{"formula": "triclinic C26H18Se2", "sg": "P-1, No. 2", "xc": "HSE06+D3", "remark": "doubtful", "hole conductivity effective mass (directional harmonic mean) [m0]": 3.879}
{"formula": "monoclinic Ta2BaSe2S4", "sg": "Cm, No. 8", "xc": "rSCAN", "hole conductivity effective mass (directional harmonic mean) [m0]": 0.542}
{"formula": "GeSe2", "sg": "I-42d", "case": "at 4 GPa", "xc": "PBEsol+D3(BJ)-ATM", "hole conductivity effective mass (directional harmonic mean) [m0]": 0.246}
{"formula": "rhombohedral YGe3O6H3", "sg": "R3m, No. 160", "xc": "DFT-PBEsol", "hole conductivity effective mass (directional harmonic mean) [m0]": 2.277}
{"formula": "tetragonal intermetallic V4Co5Bi5", "sg": "I-4, No. 82", "case": "at the lattice parameters of V4Co5Sb5", "xc": "DFT-r2SCAN", "hole conductivity effective mass (directional harmonic mean) [m0]": 1.593}
{"formula": "orthorhombic Ti2Ca2S3O3", "sg": "Fmm2, No. 42", "xc": "DFT-r2SCAN", "remark": "doubtful", "hole conductivity effective mass (directional harmonic mean) [m0]": 0.540}
{"formula": "Sn3O4", "sg": "P21/c", "case": "-0.75% uniaxial strain along [001]", "xc": "r2SCAN+rVV10", "hole conductivity effective mass (directional harmonic mean) [m0]": 2.704, "strain energy Es [meV/atom]": 0.276, "tension-positive uniaxial stress [GPa]": -0.663}
{"formula": "orthorhombic SNF3", "sg": "Pnma, No. 62", "xc": "DFT-r2SCAN", "hole conductivity effective mass (directional harmonic mean) [m0]": 3.516}
{"formula": "tetragonal CHN", "case": "under 2 GPa", "xc": "r2SCAN+rVV10", "remark": "doubtful", "hole conductivity effective mass (directional harmonic mean) [m0]": 2.071}
{"formula": "rhombohedral lithium niobium selenide LiNbSe3", "sg": "R-3, No. 148", "xc": "DFT-r2SCAN", "hole conductivity effective mass (directional harmonic mean) [m0]": 0.661}
{"formula": "triclinic C10H12As2O8S2", "sg": "P-1, No. 2", "xc": "r2SCAN+D3(BJ)", "remark": "doubtful", "hole conductivity effective mass (directional harmonic mean) [m0]": 2.094}
{"formula": "CO2", "sg": "Pnma", "case": "at 1 GPa", "xc": "r2SCAN+D3(BJ)", "hole conductivity effective mass (directional harmonic mean) [m0]": 3.372}
{"formula": "Rb2NiCl5", "sg": "I4mm", "xc": "DFT-PBEsol", "hole conductivity effective mass (directional harmonic mean) [m0]": 1.835, "polycrystalline shear modulus in the Voigt-Reuss-Hill approximation [GPa]": 6.71, "Hill-averaged Young's modulus [GPa]": 17.29, "C11 [GPa]": 21.15, "C12 [GPa]": 8.70, "C13 [GPa]": 10.69}
{"formula": "trigonal NiSrSO6", "sg": "P312, No. 149", "xc": "DFT-PBEsol", "hole conductivity effective mass (directional harmonic mean) [m0]": 2.504}
{"formula": "orthorhombic strontium zinc fluoride SrZnF4", "sg": "Cmcm, No. 63", "xc": "SOGGA", "remark": "doubtful", "hole conductivity effective mass (directional harmonic mean) [m0]": 2.495}
{"formula": "monoclinic Cd2Ag4SiGeS8", "sg": "Pm, No. 6", "xc": "DFT-PBEsol", "hole conductivity effective mass (directional harmonic mean) [m0]": 0.568}
{"formula": "thiourea (CH4N2S) phase VI", "sg": "Pnma", "case": "at 1 GPa", "xc": "rVV10", "hole conductivity effective mass (directional harmonic mean) [m0]": 1.914}
{"formula": "tetragonal CH4N2Se", "sg": "P4/nmm, No. 129", "xc": "PBEsol+D3(BJ)", "hole conductivity effective mass (directional harmonic mean) [m0]": 1.619}
{"formula": "Cs3NbO4", "sg": "Imm2", "case": "-0.75% biaxial strain in the (001) plane", "xc": "DFT-r2SCAN", "remark": "doubtful", "hole conductivity effective mass (directional harmonic mean) [m0]": 4.971}
{"formula": "cubic thallium ytterbium fluoride TlYbF3", "sg": "Pm-3m, No. 221", "xc": "HLE17", "remark": "doubtful", "hole conductivity effective mass (directional harmonic mean) [m0]": 1.566}
{"formula": "monoclinic CdAg2SiS3Te", "sg": "Cm, No. 8", "xc": "LAK", "hole conductivity effective mass (directional harmonic mean) [m0]": 0.903}
{"formula": "cubic sodium gold telluride Na3AuTe2", "sg": "I4132, No. 214", "case": "at the lattice parameters of Ag3AuTe2", "xc": "DFT-r2SCAN", "remark": "doubtful", "hole conductivity effective mass (directional harmonic mean) [m0]": 1.143}
{"formula": "trigonal BiAs5Se6Te3", "sg": "P3m1, No. 156", "xc": "r2SCAN+D3(BJ)", "hole conductivity effective mass (directional harmonic mean) [m0]": 0.337}
{"formula": "trigonal Ca6SO2I6", "sg": "P-31m, No. 162", "xc": "r2SCAN+D3(BJ)", "hole conductivity effective mass (directional harmonic mean) [m0]": 0.602, "polycrystalline shear modulus in the Voigt-Reuss-Hill approximation [GPa]": 9.96, "Hill-averaged Young's modulus [GPa]": 26.42, "C11 [GPa]": 55.54, "C12 [GPa]": 32.92}